Calculated properties

crystal, space group, theory, density of states N(E) averaged over approximately E_F ± 0.4 eV [states/eV per atom]
BiInNi2O6, R3, HSE06, 0.278